* methylated a-SiO2 (SiOCH model) with 2.8 Si-CH3 and 1.4 OH per nm², reaction O-H* + Hf(MeCp)2Me(OMe) → O-Hf(MeCp)2(OMe)* + CH4 (Hf(MeCp)2Me(OMe) = methoxo(methyl)bis(methylcyclopentadienyl)hafnium), 1.45 nm² cell, gas at 10 Pa: transition-state theory on HSE06-D3(BJ)//r2SCAN+rVV10 (remark: r2SCAN+rVV10 missed its lab check on sticking probabilities; one patch of a glass that a learned potential made; the slab may have a lower form; with estimated vibrations) log10 of the net rate per site in s⁻¹, ignoring competing reactions (150 °C) 0.5, log10 of the net rate per site in s⁻¹, ignoring competing reactions (250 °C) -0.2, log10 of the net rate per site in s⁻¹, ignoring competing reactions (350 °C) -0.6, log10 of the net rate per site in s⁻¹, ignoring competing reactions (450 °C) -0.9